PBE0-D3(BJ) on r2SCAN+rVV10 geometries predicts that the reaction B-O + HF → B-F + H-O of one molecule with one B-O bond in borosilicate glass with four B to 15 Si (modelled as Si30B8O72) (at one 1.37 Å bond picked for a low transition state, with the attacked B bonded to 3 O, and the leaving O to 1 B and 1 Si at an angle of 125° to the bond) (remark: barely checked against measurements; the glass is a bond-switching model; probably about 0.2 eV too low, to judge by coupled cluster on molecules; the attacked bond doesn't fully break) has a reaction barrier measured from the free molecule and the empty glass of 0.54 eV and a barrier to reaction from the molecule's energetically most favourable state beside the bond of 0.93 eV.
HSE06 on r2SCAN geometries predicts that a Ga atom (neighbours O at 1.89, 1.91, 1.93, 1.93 and 2.01 Å; nearest metal Ga at 2.87 Å; 3.29 Å from the defect) at an O vacancy holding one H (charge 0; as H on metal; the missing O was bonded to 3 Ga; nearest metals Ga at 1.8 Å, Ga at 1.9 Å, Ga at 2.2 Å, Ga at 3.3 Å and In at 3.9 Å) in amorphous InGaO_x (In/Ga = 1/5) (remark: a learned potential made the glass; the structure isn't a minimum in HSE06; this form is never the stable one in HSE06) has a spin-up minus spin-down s-electron count in the atomic PAW sphere of 0.006 electrons, an on-site p spin magnetisation within the PAW radius of 0.006 electrons and a d-orbital spin population in the atom's PAW sphere of 0.001 electrons.
ωB97M-V//ωB97X-D3(BJ) predicts that gaseous MnO(OH)2 (name: dihydroxooxomanganese) has an O-centred 2p character of the orbital holding the additional electron in the structurally relaxed anion of 82 %, a Mn-centred 3d character of the orbital holding the additional electron in the structurally relaxed anion of 15 % and an RMS orbital radius of the additional electron in the relaxed negative ion of 1.3 Å.
r2SCAN predicts that interstitial O in amorphous In-Ga-Zn oxide (In:Ga:Zn = 1:3:6) (mean over sites) (remark: a learned potential made the glass; not checked against measurements, and a related check on crystals missed) has a transition level ε(2-/0) measured from the VBM of 0.46 eV.